First-principles data

r²SCAN with HSE06 band edges run on TiCr₂/GaAs(110) Schottky contact (remark: this method failed its lab check) finished: Schottky barrier Φn = 0.41 eV, Schottky barrier Φp = 0.82 eV